DFT results

compound	space group	system	functional	remark	result
surface reaction CpH_ads → Cp_ads + H_ads on CoSi2(111) with Si termination	-	-	optB88-vdW//rev-vdW-DF2	not checked against measurements	reaction energy (each species adsorbed separately) 0.14 eV
cyclo[C(CHCH2)CHCH(O)CHCHCH]* + O* → cyclo[C(CCH2)CHCH(O)CHCHCH]* + OH* on Mo(111)	-	-	harmonic transition-state theory on rev-vdW-DF2	this method missed its lab check on barriers	log10 of the forward rate constant in s⁻¹ (200 °C, per site at unit coverages) 2.8; log10 of the forward rate constant in s⁻¹ (300 °C, per site at unit coverages) 4.6; log10 of the forward rate constant in s⁻¹ (400 °C, per site at unit coverages) 5.8; log10 of the backward rate constant in s⁻¹ (300 °C, per site at unit coverages) 10.7
ditantalum carbide	P-3m1, #164	nickel replacing tantalum	r2SCAN	-	Bader charge of Ni 0.03 e; magnetic moment of Ni 0.0 μB; relaxation volume -4.5 Å³; shortest Ni-C distance 2.15 Å
Al_4 on clean Ge(100)-p(2×2) with buckled dimers	-	most stable configuration found, no reaction with the surface	HSE06+D3(BJ)//r²SCAN+rVV10	the same calculation in r2SCAN+rVV10 missed its lab check	binding energy per atom against isolated adatoms (positive if bound) 0.52 eV; binding energy per atom against free atoms (positive if bound) 3.37 eV; energy to split into adsorbed clusters of 2 and 2 atoms -0.68 eV
the aqueous half-reaction [Pt(OH)3(H2O)3]⁺ + 2 H⁺ + 2 e⁻ ⇌ [Pt(OH)(H2O)3]⁺ + 2 H2O	-	-	ωB97M-V/SMD//B3LYP-D4 with 12 explicit outer waters	the method's mean absolute error on like measurements is 0.19 V	standard reduction potential vs SHE 0.95 V
reaction of the HF2⁻ anion with Sn(OH)3–OSn(OH)3 (model compound for SnO2) that cleaves the Sn–O linkage in water	-	with 3 extra explicit water molecules and 1 M etchant, route where the new group first attaches to the metal	ωB97M-V/C-PCM//B3LYP-D4	this method missed its lab check; includes the metal's uptake of water; the metal may hold too few waters; forms with a further bridge, which can be much lower, were left out	Gibbs energy of the reactant complex relative to the separated reactants (25 °C) -61.0 kJ/mol; Gibbs energy of the first transition state relative to the separated reactants (Sn-F forms and H transfer, 25 °C) -52.9 kJ/mol; Gibbs energy of the first intermediate relative to the separated reactants (with the bond whole and a new group other than water on the metal, 25 °C) -102.9 kJ/mol; Gibbs energy of the second transition state relative to the separated reactants (Sn-F forms and H transfer, 25 °C) -65.9 kJ/mol; Gibbs energy of the second intermediate relative to the separated reactants (with the bond whole and a new group other than water on the metal, 25 °C) -143.5 kJ/mol; Gibbs energy of the third transition state relative to the separated reactants (Sn-O breaks, 25 °C) -89.7 kJ/mol
HF-induced splitting of Si(OH)3-OSiH3 (SiO2 model cluster) at its Si–O bond under aqueous conditions	-	1 further explicit water, etchant at 1 mol/L, associative path	PBE0-D3(BJ)/SMD//B3LYP-D4	this method missed its lab check; in ωB97M-V/SMD it lies below a neighboring minimum, so is no barrier from that side	Gibbs energy of the third transition state relative to the separated reactants (Si-O breaks, 25 °C) 38.8 kJ/mol
pair of neutral Mg and Ir atoms in vacuum	-	most stable electronic state found within the spin-unrestricted approach	scalar-relativistic r²SCAN	spin-contaminated, so the true ground state's may differ	net number of unpaired spins (0.7 Å apart) 1; net number of unpaired spins (0.8 Å apart) 1; net number of unpaired spins (2 Å apart) 1
indium gallium zinc oxide	P2/m, #10	tin replacing gallium neighboring nitrogen replacing oxygen, ordered cations, ground-state configuration in each charge state	HSE06	not checked against measurements	relaxation volume (charge +1, Fermi level at the valence band top) 11.9 Å³; relaxation volume (charge +1, Fermi level at the conduction band bottom) 15.6 Å³
diamond cubic elemental silicon	Fd-3m, #227	interstitial nickel neighboring a substitutional aluminum dopant, charge 0, spin 1/2, about Cs symmetry, nucleus: Si with 4 Si at 2.34 to 2.36 Å, 4.48 Å from the atom with the most spin, mean of 2 alike	PBEsol on HSE06 geometries	rough, as it's sensitive to the k-mesh; the isotropic part lacks core polarization	isotropic ²⁹Si hyperfine coupling a -2.58 MHz; axial ²⁹Si hyperfine coupling b (A∥ = a + 2b) -2.41 MHz
w-aluminium nitride	-	chlorine replacing nitrogen, charge +1, spin 1/2, about Cs symmetry, nucleus: Al with 4 N at 1.86 to 1.90 Å, 4.91 Å from the atom with the most spin, mean of 2 alike	PBEsol on HSE06 geometries	-	quadrupole coupling eQVzz/h of ²⁷Al 2.27 MHz; net spin on the atom (in its Voronoi cell) 0.011 electrons
cubic aluminium antimonide	-	interstitial arsenic	r²SCAN+rVV10 with HSE06 band edges	a lower state may be missing; a charge may not be stable	zero phonon line (electron capture at charge 0) 0.98 eV; relaxation energy (electron capture at charge 0) 0.15 eV; mean phonon energy (electron capture at charge 0) 32 meV; lower bound on the Huang Rhys factor (electron capture at charge 0) 4.7; classical barrier to nonradiative capture (electron capture at charge 0) 1.14 eV; emission width at 300 K (electron capture at charge 0) 0.22 eV
hydroxylated monoclinic HfO2(001), with 7.6 bridging OH per nm²	-	reaction O-H* + ZrCl4 → O-ZrCl3* + HCl (first ligand exchange), 1.06 nm² surface cell	HSE06-D3(BJ)//r²SCAN+rVV10	not checked against measurements	adsorption energy before reaction (negative if bound) -3.11 eV; reaction energy (from the separated reactants to the separated products) -1.77 eV; reaction energy (from the separated reactants to the separated products, at the best site found) -2.21 eV; reaction energy (from the separated reactants to the adsorbed products, before desorption) -2.39 eV; desorption energy of the gaseous product 0.62 eV
aqueous [GeCl4(OH)(H2O)]⁻	-	octahedral, singlet	ωB97M-V/SMD//B3LYP-D4 with 12 explicit outer waters	-	total intrinsic atomic orbital charge on the outer waters -0.04 e
borophosphosilicate glass with three B and two P to 14 Si (modelled as Si28B6P4O75)	-	reaction B-O + H2 → B-H + H-O of one molecule with one B-O bond, at one 1.36 Å bond picked for a low product, with the attacked B bonded to 3 O, and the leaving O to 1 B and 1 Si at an angle of 149° to the bond, with the molecule beside it, before it reacts	r²SCAN+rVV10	the glass is a bond-switching model	distance from the attacked B to the leaving O 1.37 Å; distance from the attacked B to the molecule's attacking H 3.18 Å; distance from the molecule's attacking H to the transferred H 0.75 Å; distance from the leaving O to the transferred H 4.22 Å
AbA-BcB-CaC-AbA stacked 4-layer MoS2	-	bottom-up stacking notation, uppercase anions, clamped-ion calculation in an external out-of-plane field D/ε0 (up is positive)	LDA	not checked against measurements	calculated band gap at -2 V/nm 0.835 eV; calculated band gap at -1 V/nm 0.865 eV; calculated band gap at -0.4 V/nm 0.846 eV; calculated band gap at 0 V/nm 0.820 eV; calculated band gap at 0.4 V/nm 0.785 eV; calculated band gap at 1 V/nm 0.716 eV
solid Ga2(NEt2)2(tBu)2Cl2	-	molecular solid, P-1, 1 f.u. per primitive cell	rev-vdW-DF2	-	density 1.445 g/cm³; lowest optical phonon wavenumber at Γ 47 cm-1
a-In2O3	-	O atom (bonded to 4 In; 2.79 Å from the defect) at an O vacancy holding two H (charge 0; as two H on metals; the missing O was bonded to 4 In; nearest metals In at 2.1 Å, In at 2.4 Å, In at 2.7 Å, In at 2.8 Å and In at 3.5 Å)	r2SCAN	not checked against measurements; a learned potential made the glass; includes a lasting rearrangement of the glass; with the core hole its sign may differ	initial-state O 1s binding-energy shift (relative to its element's mean in the defect-free film) 0.01 eV; initial-state O 1s binding-energy shift (relative to the same atom without the defect) -0.04 eV
gaseous HfI	-	name: hafnium monoiodide	ωB97M-V//ωB97X-D3(BJ)	not checked against measurements	adiabatic electron affinity 0.81 eV
the reaction CHNH2* → NH2* + CH* on Si-terminated HfSi(210) (axes b < c < a)	-	-	harmonic transition-state theory on optB88-vdW//rev-vdW-DF2	the same calculation in rev-vdW-DF2 missed its lab check on barriers	log10 of the forward rate constant in s⁻¹ (200 °C) 5.4; log10 of the forward rate constant in s⁻¹ (300 °C) 6.9; log10 of the forward rate constant in s⁻¹ (400 °C) 7.9; log10 of the backward rate constant in s⁻¹ (300 °C, per site at unit coverages) 2.6
(110) boundary between ferroelectric domains with polarizations 180° apart in tetragonal PbTiO3	-	under +1% biaxial strain in the plane normal to the polar axis	LDA on r²SCAN+rVV10 geometries	not checked against measurements	wall energy 158.4 mJ/m²
Ta5B6 (tantalum boride)	Cmmm, #65	relaxed using the r2SCAN functional, a the shortest axis and b the longest	LAK	-	product ρλ of resistivity and mean free path (constant mean free path, along a) 11.9 ×10⁻¹⁶ Ω m²; product ρλ of resistivity and mean free path (constant mean free path, along b) 13.2 ×10⁻¹⁶ Ω m²; product ρλ of resistivity and mean free path (constant mean free path, along c) 13.8 ×10⁻¹⁶ Ω m²; product ρλ of resistivity and mean free path (constant mean free path, from the conductivity's mean over directions) 12.9 ×10⁻¹⁶ Ω m²
SiCl2CH2CHCH2* fragmentation step giving CH2CHCH2* + SiCl2* on a NiSi(111) slab with an Ni/Si mixed termination	-	-	optB88-vdW//rev-vdW-DF2	the same calculation in rev-vdW-DF2 missed its lab check; the saddle has no imaginary mode on a rigid slab	activation barrier from the adsorbed reactant 1.47 eV
amorphous SiO2 with 4.1 OH/nm²	-	methylsilane adsorbed, 1.45 nm² surface unit cell	transition-state theory on rev-vdW-DF2//r²SCAN+rVV10	not checked against measurements; one patch of a glass that a learned potential made; the slab has a lower form	Arrhenius activation energy of molecular desorption (250 °C) 0.37 eV; log10 of the rate constant of molecular desorption in s⁻¹ (150 °C) 10.6; log10 of the rate constant of molecular desorption in s⁻¹ (250 °C) 11.4; log10 of the rate constant of molecular desorption in s⁻¹ (350 °C) 12.0; log10 of the rate constant of molecular desorption in s⁻¹ (450 °C) 12.4